First-principles data

r2SCAN+SOC gives orthorhombic Ba₄AsSe₂ in Cmcm, orthorhombic a computed band gap Eg of 0.00 eV.
GGA-PBEsol predicts that the (0001) surface of hcp Sn in P63/mmc (16.0 Å film) has a computed band gap Eg of 0.00 eV. In experiments on bulk Sn (α), the band gap is 0.0 eV (0 K, direct).
HSE predicts that monoclinic In₂Ga₃BAs₆ in Pm, monoclinic has a computed band gap Eg of 0.60 eV.
HSE gives a (101) slab of tetragonal MoRh₃Zn₂ in P4/mmm, tetragonal (thickness t = 5.4 Å) a computed band gap Eg of 0.00 eV.